Simulation summary

[r2SCAN+U] NaMo(SO₄)₂ [P-3, no. 147]: electrons per atom (filled shells, Mo 4d) = 4.0, band centre from the valence band top (filled shells, Mo 4d) = -2.69 eV, electrons per atom (filled shells, S 3p) = 1.2, band centre from the valence band top (filled shells, S 3p) = -7.29 eV, electrons per atom (filled shells, O 2p) = 4.9, band centre from the valence band top (filled shells, O 2p) = -4.05 eV
[r2SCAN+U] BaPu₂Cl₈ [Cm, no. 8]: band centre from the valence band top (filled shells, Cl 3p) = -2.76 eV
[DFT-r2SCAN] Ca₂Co₃Rh₂B₄ [Fmmm, no. 69]: plasma frequency = 3.04 eV, rms Fermi velocity = 3.20 ×10⁵ m/s, resistivity times mean free path = 19.1 ×10⁻¹⁶ Ω m², lowest plasma frequency = 2.54 eV, highest plasma frequency = 3.68 eV, resistivity times mean free path along best axis = 13.9 ×10⁻¹⁶ Ω m²
[r2SCAN+U] CoNpF₆ [R-3m, no. 166]: electrons per atom (filled shells, Co 3d) = 7.1, band centre from the valence band top (filled shells, Co 3d) = -2.03 eV, electrons per atom (filled shells, Np 6d) = 1.1, band centre from the valence band top (filled shells, Np 6d) = -4.40 eV, electrons per atom (filled shells, Np 5f) = 3.6, band centre from the valence band top (filled shells, Np 5f) = -0.81 eV
[DFT-HSE06] NaLiSnSe₂ [C2/m, no. 12]: calculated band gap = 1.8 eV
[r2SCAN shifted to the HSE06 gap] SrCu2S2 [Fddd]: refractive index at long wavelengths = 2.64, electronic permittivity = 6.94, refractive index at 589 nm = 2.93, birefringence at long wavelengths = 0.154, birefringence at 589 nm = 0.186, onset of direct absorption at 1 per μm = 2.15 eV
[DFT-r2SCAN] V₄GeC₂As [P-6m2, no. 187]: permittivity at 633 nm (ε1) = -1.4, permittivity at 633 nm (ε2) = 17
[DFT-HSE06] Cu3(PO4)F3 [R3]: calculated least direct gap = 4.03 eV